PBE0-D3(BJ) gives gaseous MoO2 a Mo-O distance (centre to ligand) of 1.682 Å, an intrinsic atomic orbital charge on the central Mo of 1.17 e and a Bader charge on the central Mo of 1.72 e.

ωB97X-D3(BJ) gives gaseous MoOS (name: oxosulfidomolybdenum) a Mo-O distance of 1.665 Å, a Mo-S distance of 2.109 Å and a O-Mo-S angle of 116 degrees.

ωB97X-D3(BJ) predicts that gaseous MoO2(NH2)⁺ (singlet, cation of: amidodioxomolybdenum) has a Mo-O distance (center to ligand) of 1.648 Å, a Mo-N distance of 1.880 Å, a N-Mo-O angle of 108 degrees and a O-Mo-O angle of 109 degrees.

ωB97X-D3(BJ) gives gaseous MoOCl(NEt2)⁻ (doublet, anion of: chloro(diethylamido)oxomolybdenum) a Mo-O distance of 1.680 Å, a Mo-Cl distance of 2.364 Å, a Mo-N distance of 2.003 Å, a Cl-Mo-N angle of 116 degrees, a Cl-Mo-O angle of 121 degrees and a N-Mo-O angle of 123 degrees.

B3LYP-D4/C-PCM gives the intermediate in the aqueous cleavage of the Mo-O bond of MoO2(OH)-OMoO2OH (a cluster model of MoO3) by HF2⁻ with NH4⁺ (3 further explicit waters, etchant at 1 mol/L, its parts already together, a path on which the metal first binds the new group; at this point: with the bond whole and a new group other than water on the metal) a Mo-O distance (bond to the leaving group) of 1.926 Å, a Mo-F distance (new bond) of 2.031 Å and an angle between the new bond and the bond to the leaving group of 81 degrees.

ωB97X-D3(BJ) predicts that the gas-phase reaction MoOF4 + HOSiH2OSiH2OH → Mo(OSiH2OSiH2OH)(OH)F4 (second reactant: a molecular model of a pair of neighbouring silanols; surface modeled: silica) has a Mo-O distance (new bond in the product) of 1.83 Å, a Mo-O Mayer bond order (new bond in the product) of 1.02, a H-O distance (shorter new bond in the product) of 0.97 Å, a H-O Mayer bond order (shorter new bond in the product) of 0.91, a H-O distance (longer new bond in the product) of 1.00 Å and a H-O Mayer bond order (longer new bond in the product) of 0.86.

ωB97X-D3(BJ) gives the gas-phase reaction MoOCl4 + Si(OOH)(OSiH3)3 → MoO(OOSi(OSiH3)3)Cl3 + HCl (second reactant: a molecular model of a hydroperoxide; surface modeled: silica) (remark: the new group bends back onto the metal, which a surface may not allow) a Mo-O distance (new bond in the first product) of 1.87 Å, a Mo-O Mayer bond order (new bond in the first product) of 1.05 and a Hirshfeld charge on the Mo in the first product of 0.83 e.

ωB97X-D3(BJ) gives gaseous MoOClI⁻ (doublet, anion of: chloroiodooxomolybdenum) a Mo-O distance of 1.655 Å, a Mo-Cl distance of 2.341 Å, a Mo-I distance of 2.657 Å, a Cl-Mo-I angle of 123 degrees, a Cl-Mo-O angle of 121 degrees and a I-Mo-O angle of 116 degrees.

ωB97X-D3(BJ) predicts that gaseous MoOCl2⁺ (doublet, cation of: dichlorooxomolybdenum) has a Mo-O distance of 1.617 Å, a Mo-Cl distance (center to ligand) of 2.166 Å, a Cl-Mo-Cl angle of 114 degrees and a Cl-Mo-O angle of 111 degrees.

ωB97X-D3(BJ) predicts that gaseous Mo(O)HCl (name: chlorohydridooxomolybdenum) has a Mo-O distance of 1.643 Å, a Mo-H distance of 1.721 Å, a Mo-Cl distance of 2.277 Å, a Cl-Mo-H angle of 120 degrees, a Cl-Mo-O angle of 128 degrees and a H-Mo-O angle of 112 degrees.

B3LYP-D4/C-PCM gives the second transition state in the aqueous cleavage of the Mo-O bond of MoO2(OH)-OMoO2OH (a cluster model of MoO3) by HF (3 further explicit waters, etchant at 1 mol/L, a path on which the metal first binds the new group; at this point: Mo-O breaks) a Mo-O distance (bond to the leaving group) of 3.026 Å and a magnitude of the imaginary frequency of 38 cm-1.